DFT results

| Compound | Symmetry | Functional | Result |
|---|---|---|---|
| AsSSn3Te | No. 11 | r²SCAN+rVV10 | states at the Fermi level per eV per atom of its element (Sn 5s) 0.13; states at the Fermi level per eV per atom of its element (Sn 5p) 0.16; states at the Fermi level per eV per atom of its element (As 4s) 0.027; states at the Fermi level per eV per atom of its element (As 4p) 0.42; states at the Fermi level per eV per atom of its element (Te 5s) 0.022; states at the Fermi level per eV per atom of its element (Te 5p) 0.40 |
| Hf2MoAl3 | R-3m | r2SCAN meta-GGA | states at the Fermi level per eV per atom of its element (Hf 5d) 1.01; states at the Fermi level per eV per atom of its element (Mo 4d) 0.76; states at the Fermi level per eV per atom of its element (Al 3p) 0.18 |
| PdPt4Si3Sr2 | No. 115 | r2SCAN meta-GGA | states at the Fermi level per eV per atom of its element (Sr 4d) 0.35; states at the Fermi level per eV per atom of its element (Pd 4d) 0.48; states at the Fermi level per eV per atom of its element (Pt 5d) 0.36; states at the Fermi level per eV per atom of its element (Si 3p) 0.51 |
| Ni2PtTa2 | No. 127 | r2SCAN meta-GGA | states at the Fermi level per eV per atom of its element (Ta 5d) 0.70; states at the Fermi level per eV per atom of its element (Ni 3d) 0.36; states at the Fermi level per eV per atom of its element (Pt 5d) 0.22 |
| CdHgOSe | No. 29 | r2SCAN meta-GGA | states at the Fermi level per eV per atom of its element (Hg 5d) 0.003; states at the Fermi level per eV per atom of its element (Cd 4d) 0.00; states at the Fermi level per eV per atom of its element (O 2p) 0.004; states at the Fermi level per eV per atom of its element (Se 4p) 0.026 |
| Au2Ge2LaSr | No. 44 | r2SCAN meta-GGA | states at the Fermi level per eV per atom of its element (Sr 4d) 0.37; states at the Fermi level per eV per atom of its element (La 5d) 0.72; states at the Fermi level per eV per atom of its element (La 4f) 0.088; states at the Fermi level per eV per atom of its element (Au 5d) 0.12; states at the Fermi level per eV per atom of its element (Ge 4s) 0.014; states at the Fermi level per eV per atom of its element (Ge 4p) 0.68 |
| Fe2Ni5Rh5 | C2/m | r2SCAN meta-GGA | states at the Fermi level per eV per atom of its element (Fe 3d) 0.44; states at the Fermi level per eV per atom of its element (Ni 3d) 0.74; states at the Fermi level per eV per atom of its element (Rh 4d) 0.83 |
| AuCa4Mg | No. 216 | r2SCAN meta-GGA | states at the Fermi level per eV per atom of its element (Ca 3d) 0.75; states at the Fermi level per eV per atom of its element (Au 5d) 0.036 |
| Ti10AlSb5 | I422 | r2SCAN meta-GGA | states at the Fermi level per eV per atom of its element (Ti 3d) 1.29; states at the Fermi level per eV per atom of its element (Al 3p) 0.12; states at the Fermi level per eV per atom of its element (Sb 5s) 0.008; states at the Fermi level per eV per atom of its element (Sb 5p) 0.068 |
| In3Mg2Sn4 | No. 12 | r2SCAN meta-GGA | states at the Fermi level per eV per atom of its element (In 5s) 0.10; states at the Fermi level per eV per atom of its element (In 5p) 0.21; states at the Fermi level per eV per atom of its element (Sn 5s) 0.057; states at the Fermi level per eV per atom of its element (Sn 5p) 0.41 |
| CeIn4Pd2 | No. 62 | r2SCAN meta-GGA | states at the Fermi level per eV per atom of its element (Ce 5d) 0.50; states at the Fermi level per eV per atom of its element (Ce 4f) 0.45; states at the Fermi level per eV per atom of its element (Pd 4d) 0.15; states at the Fermi level per eV per atom of its element (In 5s) 0.053; states at the Fermi level per eV per atom of its element (In 5p) 0.27 |
| InPtV6 | No. 200 | r2SCAN meta-GGA | states at the Fermi level per eV per atom of its element (V 3d) 1.09; states at the Fermi level per eV per atom of its element (Pt 5d) 0.32; states at the Fermi level per eV per atom of its element (In 5s) 0.024; states at the Fermi level per eV per atom of its element (In 5p) 0.21 |